formula, space group, case, functional, result, experiment
SrZn2As2, "P-3m1, no. 164", "(10-11) face, against: InP", r2SCAN+rVV10, semilocal ionization energy 3.76 eV; depth of the conduction band minimum below the vacuum level in semilocal DFT 3.02 eV, -
YScO3 (yttrium orthoscandate), "Pnma, no. 62", -, HSE, computed band gap E_g 6.3 eV, YScO3 (amorphous): band gap 6.0 eV (film)
spinel CdIn2O4, Fd-3m, -, r2SCAN+rVV10, electron density-of-states effective mass 0.20 m_e; density of states effective mass of holes m_dh 26.53 m_e; smallest vertical gap to the next band up among states near the conduction band edge 4.20 eV; m*_e along the lightest axis 0.21 m_e; m*_e along the heaviest axis 0.21 m_e; energy separation between the CBM and the opposite-spin conduction band edge 0.00 eV, -
ilmenite-type zinc metatitanate, -, (0001) face, r²SCAN, ΔE_ads(NH3) with the XC functional of this run -0.87 eV, -
CuPt2S4, "P2/m, no. 10", neutral Vac_Cu, r²SCAN, vacancy-induced Δμ_tot 0.00 μB, -
half-Heusler LiCdP, "F-43m, no. 216", -, r²SCAN, magnetic moment per atom 0.0 μ_B/atom, -
Ti5VC3, "C2/m, no. 12", -, r²SCAN, G 67 GPa; Young's modulus (Y) 172 GPa, -
Fe7Pt, "Im-3m, no. 229", -, r²SCAN, volume per atom 12 Å^3/atom, -
Mo5As4, I4/m, -, r2SCAN+rVV10, elongation of the equilibrium crystal shape 1.29; Wulff shape flatness 1; fractional area of the dominant set of symmetry-equivalent faces on the Wulff polyhedron 51 %; average surface energy γ_avg of the Wulff particle 1.532 J/m^2; energy of formation for a particle 5 nanometres in size -0.113 eV/atom; Wadell sphericity of the Wulff polyhedron 0.90, -
Bi2AsS2, "P-1, no. 2", -, G₀W₀@r2SCAN (with r2SCAN's spin-orbit coupling added), computed minimum direct band gap (G0W0+SOC) 1.25 eV; computed difference between the direct and fundamental band gaps (G0W0+SOC) 0.34 eV, -
BaPtSn3, I4mm, (112) surface, RPBE, "RPBE E_ads(CO2, molecular) -0.15 eV", -
KNa2GdBr6, "R3, no. 146", -, "r2SCAN+U, at the ground state's structure", estimated depth of the Ce³⁺ 5d level below the conduction band edge 0.96 eV, -